Simulation summary

formula; space group; system; theory; density of states within about 0.4 eV of the Fermi energy [states/eV per atom]
tungsten molybdenum chromium nitride (W2MoCrN4); #187; neutral W vacancy defect (Vac_{W}), 32-atom cell; r²SCAN; 0.501